Relaxed structures from a DFT study of the reaction N (adatom) + As (top layer) → N (top layer) + As (adatom) (incorporation of an adatom) on clean Si(001)-2×1, with its top layer of As

They can include metastable forms and reference structures, such as a clean host or a free molecule. Learned potentials proposed many of the starting structures, and made any amorphous part.

A slab (As16H32NSi96, net moment 1 μB), relaxed in r2SCAN+rVV10 with the first 64 atoms held:
145
Lattice="15.3748 0 0 0 15.3748 0 0 0 22.5" pbc="T T F"
H 1.922 0.789 6
H 5.766 0.789 6
H 9.609 0.789 6
H 13.453 0.789 6
H 1.922 3.055 6
H 5.766 3.055 6
H 9.609 3.055 6
H 13.453 3.055 6
H 1.922 4.633 6
H 5.766 4.633 6
H 9.609 4.633 6
H 13.453 4.633 6
H 1.922 6.899 6
H 5.766 6.899 6
H 9.609 6.899 6
H 13.453 6.899 6
H 1.922 8.476 6
H 5.766 8.476 6
H 9.609 8.476 6
H 13.453 8.476 6
H 1.922 10.742 6
H 5.766 10.742 6
H 9.609 10.742 6
H 13.453 10.742 6
H 1.922 12.32 6
H 5.766 12.32 6
H 9.609 12.32 6
H 13.453 12.32 6
H 1.922 14.586 6
H 5.766 14.586 6
H 9.609 14.586 6
H 13.453 14.586 6
Si 1.922 1.922 6.968
Si 5.766 1.922 6.968
Si 9.609 1.922 6.968
Si 13.453 1.922 6.968
Si 1.922 5.766 6.968
Si 5.766 5.766 6.968
Si 9.609 5.766 6.968
Si 13.453 5.766 6.968
Si 1.922 9.609 6.968
Si 5.766 9.609 6.968
Si 9.609 9.609 6.968
Si 13.453 9.609 6.968
Si 1.922 13.453 6.968
Si 5.766 13.453 6.968
Si 9.609 13.453 6.968
Si 13.453 13.453 6.968
Si 0 1.922 8.327
Si 3.844 1.922 8.327
Si 7.687 1.922 8.327
Si 11.531 1.922 8.327
Si 0 5.766 8.327
Si 3.844 5.766 8.327
Si 7.687 5.766 8.327
Si 11.531 5.766 8.327
Si 0 9.609 8.327
Si 3.844 9.609 8.327
Si 7.687 9.609 8.327
Si 11.531 9.609 8.327
Si 0 13.453 8.327
Si 3.844 13.453 8.327
Si 7.687 13.453 8.327
Si 11.531 13.453 8.327
Si 3.889 0 9.69
Si 7.641 0 9.691
Si 11.561 0 9.696
Si 15.324 0 9.687
Si 7.675 3.848 9.692
Si 11.533 3.844 9.684
Si 15.365 3.841 9.676
Si 3.861 3.85 9.696
Si 3.87 7.687 9.67
Si 7.653 7.687 9.681
Si 11.599 7.687 9.654
Si 15.343 7.687 9.674
Si 3.861 11.524 9.696
Si 7.675 11.526 9.692
Si 11.533 11.531 9.684
Si 15.365 11.534 9.676
Si 1.917 0 10.934
Si 1.918 7.687 10.948
Si 9.649 7.687 10.895
Si 9.595 0 10.963
Si 1.915 3.902 11.012
Si 9.606 3.911 11.028
Si 1.915 11.473 11.013
Si 9.606 11.464 11.028
Si 5.774 3.81 11.102
Si 13.452 3.772 11.053
Si 5.744 7.687 11.105
Si 13.465 7.687 11.113
Si 5.774 11.565 11.101
Si 13.452 11.602 11.053
Si 5.768 0 11.169
Si 13.443 0 11.16
Si 1.912 1.929 12.235
Si 1.913 13.446 12.235
Si 9.59 1.942 12.26
Si 9.658 5.892 12.338
Si 9.658 9.483 12.338
Si 9.591 13.433 12.259
Si 13.464 5.669 12.396
Si 1.899 5.852 12.358
Si 1.899 9.523 12.358
Si 13.464 9.706 12.396
Si 5.766 5.725 12.458
Si 5.766 9.65 12.458
Si 5.762 1.933 12.574
Si 13.442 1.925 12.563
Si 5.763 13.442 12.574
Si 13.442 13.45 12.563
Si 0.158 1.929 13.746
Si 3.664 1.928 13.747
Si 0.006 5.769 13.745
Si 3.781 5.763 13.743
Si 11.547 5.784 13.736
Si 7.766 6.05 13.702
Si 7.765 9.325 13.701
Si 0.006 9.606 13.745
Si 3.781 9.611 13.743
Si 11.547 9.591 13.736
Si 0.158 13.446 13.746
Si 3.665 13.446 13.748
Si 11.353 1.943 13.758
Si 7.841 1.994 13.778
Si 7.842 13.38 13.777
Si 11.353 13.432 13.758
N 7.556 7.688 14.432
As 8.334 4.033 15.145
As 12.169 7.687 15.142
As 14.77 7.687 15.147
As 8.334 11.343 15.143
As 0.634 0 15.172
As 3.189 0 15.174
As 8.33 -0.001 15.19
As 10.875 0 15.177
As 0.619 3.863 15.164
As 3.191 3.859 15.164
As 10.895 3.904 15.16
As 3.915 7.687 15.214
As 0.619 11.512 15.164
As 3.191 11.515 15.164
As 10.894 11.471 15.16
As 6.326 7.689 15.895

A slab (As16H32NSi96, net moment 1 μB), relaxed in r2SCAN+rVV10 with the first 64 atoms held:
145
Lattice="15.3748 0 0 0 15.3748 0 0 0 22.5" pbc="T T F"
H 1.922 0.789 6
H 5.766 0.789 6
H 9.609 0.789 6
H 13.453 0.789 6
H 1.922 3.055 6
H 5.766 3.055 6
H 9.609 3.055 6
H 13.453 3.055 6
H 1.922 4.633 6
H 5.766 4.633 6
H 9.609 4.633 6
H 13.453 4.633 6
H 1.922 6.899 6
H 5.766 6.899 6
H 9.609 6.899 6
H 13.453 6.899 6
H 1.922 8.476 6
H 5.766 8.476 6
H 9.609 8.476 6
H 13.453 8.476 6
H 1.922 10.742 6
H 5.766 10.742 6
H 9.609 10.742 6
H 13.453 10.742 6
H 1.922 12.32 6
H 5.766 12.32 6
H 9.609 12.32 6
H 13.453 12.32 6
H 1.922 14.586 6
H 5.766 14.586 6
H 9.609 14.586 6
H 13.453 14.586 6
Si 1.922 1.922 6.968
Si 5.766 1.922 6.968
Si 9.609 1.922 6.968
Si 13.453 1.922 6.968
Si 1.922 5.766 6.968
Si 5.766 5.766 6.968
Si 9.609 5.766 6.968
Si 13.453 5.766 6.968
Si 1.922 9.609 6.968
Si 5.766 9.609 6.968
Si 9.609 9.609 6.968
Si 13.453 9.609 6.968
Si 1.922 13.453 6.968
Si 5.766 13.453 6.968
Si 9.609 13.453 6.968
Si 13.453 13.453 6.968
Si 0 1.922 8.327
Si 3.844 1.922 8.327
Si 7.687 1.922 8.327
Si 11.531 1.922 8.327
Si 0 5.766 8.327
Si 3.844 5.766 8.327
Si 7.687 5.766 8.327
Si 11.531 5.766 8.327
Si 0 9.609 8.327
Si 3.844 9.609 8.327
Si 7.687 9.609 8.327
Si 11.531 9.609 8.327
Si 0 13.453 8.327
Si 3.844 13.453 8.327
Si 7.687 13.453 8.327
Si 11.531 13.453 8.327
Si 7.643 0 9.679
Si 11.585 0.001 9.676
Si 15.336 0.002 9.682
Si 3.85 3.833 9.664
Si 7.631 3.843 9.681
Si 15.306 3.846 9.689
Si 11.545 3.852 9.699
Si 3.901 7.687 9.698
Si 7.64 7.687 9.688
Si 11.561 7.682 9.696
Si 15.331 7.688 9.688
Si 3.916 11.524 9.694
Si 7.649 11.534 9.678
Si 11.609 11.539 9.666
Si 15.356 11.532 9.683
Si 3.885 15.372 9.68
Si 9.618 0.025 10.911
Si 1.896 3.838 10.932
Si 1.926 7.685 10.936
Si 1.948 11.522 10.937
Si 9.638 11.597 10.879
Si 1.924 15.369 10.934
Si 9.575 3.891 10.964
Si 9.592 7.701 10.956
Si 13.459 0.015 11.147
Si 5.721 3.785 11.101
Si 13.48 11.546 11.146
Si 5.763 15.347 11.144
Si 13.424 3.866 11.169
Si 5.785 7.659 11.184
Si 13.446 7.693 11.158
Si 5.801 11.485 11.183
Si 9.702 9.689 12.147
Si 1.911 1.916 12.229
Si 9.608 1.937 12.214
Si 1.878 5.76 12.228
Si 1.977 9.602 12.238
Si 1.94 13.446 12.23
Si 9.631 13.489 12.212
Si 9.509 5.805 12.308
Si 5.691 5.666 12.514
Si 5.751 1.889 12.554
Si 13.442 1.935 12.571
Si 13.387 5.79 12.602
Si 5.885 9.564 12.646
Si 13.508 9.626 12.559
Si 5.782 13.43 12.566
Si 13.476 13.471 12.561
Si 7.853 1.836 13.714
Si 0.161 1.917 13.745
Si 3.663 1.91 13.741
Si 11.346 1.955 13.743
Si 3.634 5.737 13.729
Si 0.218 9.61 13.744
Si 11.419 9.728 13.708
Si 0.19 13.449 13.745
Si 3.691 13.443 13.747
Si 7.883 13.459 13.728
Si 11.384 13.511 13.726
Si 7.693 5.512 13.775
Si 0.132 5.769 13.751
Si 11.266 5.838 13.801
Si 3.737 9.59 13.757
Si 8.084 9.694 13.778
N 8.738 8.346 14.707
As 10.581 7.924 15.121
As 10.89 0.032 15.168
As 8.289 3.672 15.189
As 0.622 3.839 15.172
As 3.179 3.831 15.17
As 10.841 3.854 15.193
As 0.657 7.686 15.173
As 3.219 7.661 15.169
As 0.67 11.528 15.175
As 3.228 11.521 15.175
As 8.395 11.609 15.184
As 10.949 11.618 15.165
As 8.331 15.345 15.16
As 0.647 15.37 15.173
As 3.204 15.367 15.172
As 7.352 7.264 15.334

A slab (As16H32NSi96, net moment 1 μB), relaxed in r2SCAN+rVV10 with the first 64 atoms held:
145
Lattice="15.3748 0 0 0 15.3748 0 0 0 22.5" pbc="T T F"
H 1.922 0.789 6
H 5.766 0.789 6
H 9.609 0.789 6
H 13.453 0.789 6
H 1.922 3.055 6
H 5.766 3.055 6
H 9.609 3.055 6
H 13.453 3.055 6
H 1.922 4.633 6
H 5.766 4.633 6
H 9.609 4.633 6
H 13.453 4.633 6
H 1.922 6.899 6
H 5.766 6.899 6
H 9.609 6.899 6
H 13.453 6.899 6
H 1.922 8.476 6
H 5.766 8.476 6
H 9.609 8.476 6
H 13.453 8.476 6
H 1.922 10.742 6
H 5.766 10.742 6
H 9.609 10.742 6
H 13.453 10.742 6
H 1.922 12.32 6
H 5.766 12.32 6
H 9.609 12.32 6
H 13.453 12.32 6
H 1.922 14.586 6
H 5.766 14.586 6
H 9.609 14.586 6
H 13.453 14.586 6
Si 1.922 1.922 6.968
Si 5.766 1.922 6.968
Si 9.609 1.922 6.968
Si 13.453 1.922 6.968
Si 1.922 5.766 6.968
Si 5.766 5.766 6.968
Si 9.609 5.766 6.968
Si 13.453 5.766 6.968
Si 1.922 9.609 6.968
Si 5.766 9.609 6.968
Si 9.609 9.609 6.968
Si 13.453 9.609 6.968
Si 1.922 13.453 6.968
Si 5.766 13.453 6.968
Si 9.609 13.453 6.968
Si 13.453 13.453 6.968
Si 0 1.922 8.327
Si 3.844 1.922 8.327
Si 7.687 1.922 8.327
Si 11.531 1.922 8.327
Si 0 5.766 8.327
Si 3.844 5.766 8.327
Si 7.687 5.766 8.327
Si 11.531 5.766 8.327
Si 0 9.609 8.327
Si 3.844 9.609 8.327
Si 7.687 9.609 8.327
Si 11.531 9.609 8.327
Si 0 13.453 8.327
Si 3.844 13.453 8.327
Si 7.687 13.453 8.327
Si 11.531 13.453 8.327
Si 3.885 0.003 9.68
Si 7.643 0 9.679
Si 11.585 -0.001 9.676
Si 7.649 3.841 9.678
Si 11.609 3.835 9.666
Si 15.356 3.843 9.683
Si 3.916 3.851 9.694
Si 3.9 7.688 9.698
Si 7.64 7.687 9.688
Si 11.56 7.693 9.696
Si 15.331 7.687 9.688
Si 3.85 11.542 9.664
Si 7.631 11.532 9.681
Si 11.545 11.522 9.699
Si 15.306 11.528 9.689
Si 15.336 15.373 9.682
Si 1.924 0.006 10.934
Si 9.638 3.777 10.879
Si 1.948 3.853 10.937
Si 1.925 7.69 10.936
Si 1.896 11.537 10.932
Si 9.618 15.349 10.911
Si 9.591 7.674 10.956
Si 9.574 11.483 10.964
Si 5.762 0.028 11.143
Si 13.48 3.828 11.146
Si 5.721 11.59 11.1
Si 13.459 15.359 11.148
Si 5.801 3.89 11.183
Si 5.785 7.716 11.184
Si 13.446 7.682 11.158
Si 13.424 11.509 11.169
Si 9.702 5.685 12.147
Si 1.94 1.929 12.231
Si 9.631 1.886 12.212
Si 1.977 5.773 12.239
Si 1.878 9.615 12.228
Si 9.608 13.437 12.214
Si 1.911 13.459 12.229
Si 9.508 9.569 12.309
Si 5.69 9.709 12.514
Si 5.782 1.945 12.566
Si 13.476 1.904 12.561
Si 13.508 5.748 12.559
Si 5.885 5.811 12.646
Si 13.386 9.584 12.603
Si 13.442 13.44 12.572
Si 5.75 13.486 12.553
Si 0.19 1.926 13.745
Si 3.691 1.932 13.747
Si 7.883 1.916 13.728
Si 11.383 1.863 13.727
Si 11.419 5.647 13.708
Si 0.218 5.766 13.745
Si 3.635 9.637 13.729
Si 11.345 13.419 13.744
Si 0.161 13.458 13.746
Si 3.663 13.464 13.742
Si 7.852 13.539 13.714
Si 8.084 5.682 13.778
Si 3.738 5.785 13.757
Si 11.266 9.536 13.802
Si 0.132 9.607 13.752
Si 7.691 9.863 13.776
N 8.738 7.029 14.707
As 10.582 7.45 15.121
As 0.647 0.005 15.173
As 3.204 0.007 15.171
As 8.33 0.029 15.16
As 0.671 3.847 15.175
As 8.395 3.766 15.183
As 10.949 3.757 15.165
As 3.229 3.854 15.175
As 0.657 7.689 15.173
As 3.221 7.713 15.169
As 0.623 11.537 15.172
As 3.179 11.544 15.169
As 10.84 11.521 15.194
As 8.288 11.702 15.188
As 10.889 15.342 15.168
As 7.355 8.111 15.339

A slab (As16H32NSi96, net moment 1 μB), relaxed in r2SCAN+rVV10 with the first 64 atoms held:
145
Lattice="15.3748 0 0 0 15.3748 0 0 0 22.5" pbc="T T F"
H 1.922 0.789 6
H 5.766 0.789 6
H 9.609 0.789 6
H 13.453 0.789 6
H 1.922 3.055 6
H 5.766 3.055 6
H 9.609 3.055 6
H 13.453 3.055 6
H 1.922 4.633 6
H 5.766 4.633 6
H 9.609 4.633 6
H 13.453 4.633 6
H 1.922 6.899 6
H 5.766 6.899 6
H 9.609 6.899 6
H 13.453 6.899 6
H 1.922 8.476 6
H 5.766 8.476 6
H 9.609 8.476 6
H 13.453 8.476 6
H 1.922 10.742 6
H 5.766 10.742 6
H 9.609 10.742 6
H 13.453 10.742 6
H 1.922 12.32 6
H 5.766 12.32 6
H 9.609 12.32 6
H 13.453 12.32 6
H 1.922 14.586 6
H 5.766 14.586 6
H 9.609 14.586 6
H 13.453 14.586 6
Si 1.922 1.922 6.968
Si 5.766 1.922 6.968
Si 9.609 1.922 6.968
Si 13.453 1.922 6.968
Si 1.922 5.766 6.968
Si 5.766 5.766 6.968
Si 9.609 5.766 6.968
Si 13.453 5.766 6.968
Si 1.922 9.609 6.968
Si 5.766 9.609 6.968
Si 9.609 9.609 6.968
Si 13.453 9.609 6.968
Si 1.922 13.453 6.968
Si 5.766 13.453 6.968
Si 9.609 13.453 6.968
Si 13.453 13.453 6.968
Si 0 1.922 8.327
Si 3.844 1.922 8.327
Si 7.687 1.922 8.327
Si 11.531 1.922 8.327
Si 0 5.766 8.327
Si 3.844 5.766 8.327
Si 7.687 5.766 8.327
Si 11.531 5.766 8.327
Si 0 9.609 8.327
Si 3.844 9.609 8.327
Si 7.687 9.609 8.327
Si 11.531 9.609 8.327
Si 0 13.453 8.327
Si 3.844 13.453 8.327
Si 7.687 13.453 8.327
Si 11.531 13.453 8.327
Si 3.888 0 9.688
Si 7.642 0 9.689
Si 11.56 0 9.696
Si 15.324 0 9.688
Si 3.891 3.846 9.686
Si 7.653 3.848 9.692
Si 11.562 3.847 9.693
Si 15.338 3.84 9.676
Si 3.869 7.687 9.663
Si 7.646 7.687 9.678
Si 11.6 7.687 9.664
Si 15.335 7.687 9.678
Si 3.891 11.529 9.686
Si 7.654 11.526 9.692
Si 11.562 11.528 9.693
Si 15.338 11.534 9.676
Si 1.918 0 10.933
Si 1.924 3.843 10.932
Si 1.919 7.687 10.931
Si 9.639 7.688 10.891
Si 1.924 11.532 10.932
Si 9.594 0 10.963
Si 9.604 3.87 10.974
Si 9.605 11.504 10.974
Si 13.461 3.831 11.133
Si 5.735 7.688 11.108
Si 13.467 7.687 11.143
Si 13.461 11.543 11.133
Si 5.768 0 11.163
Si 13.442 0 11.161
Si 5.772 3.851 11.155
Si 5.772 11.524 11.155
Si 1.915 1.922 12.229
Si 1.922 5.766 12.226
Si 1.922 9.609 12.226
Si 1.915 13.453 12.229
Si 9.587 1.937 12.256
Si 9.628 5.824 12.252
Si 9.628 9.55 12.253
Si 9.587 13.437 12.256
Si 13.483 5.746 12.535
Si 5.743 5.795 12.543
Si 5.743 9.58 12.544
Si 13.482 9.628 12.535
Si 5.761 1.933 12.574
Si 13.442 1.927 12.574
Si 5.761 13.442 12.574
Si 13.442 13.448 12.574
Si 0.165 1.924 13.745
Si 3.666 1.924 13.743
Si 0.175 5.765 13.74
Si 3.667 5.774 13.741
Si 11.427 5.774 13.731
Si 7.821 6.054 13.697
Si 7.82 9.321 13.698
Si 0.174 9.61 13.74
Si 3.667 9.601 13.741
Si 11.427 9.599 13.733
Si 0.165 13.451 13.745
Si 3.666 13.45 13.743
Si 11.346 1.939 13.76
Si 7.837 1.992 13.775
Si 7.837 13.383 13.774
Si 11.346 13.436 13.76
N 7.965 7.687 14.447
As 0.639 0 15.17
As 3.196 0 15.17
As 8.323 0 15.189
As 10.869 0 15.178
As 0.644 3.847 15.17
As 3.201 3.848 15.168
As 10.864 3.892 15.167
As 8.322 4.034 15.156
As 0.63 7.687 15.168
As 3.19 7.687 15.17
As 11.474 7.686 15.204
As 8.321 11.342 15.155
As 0.644 11.528 15.17
As 3.201 11.527 15.168
As 10.864 11.483 15.168
As 9.111 7.7 15.964
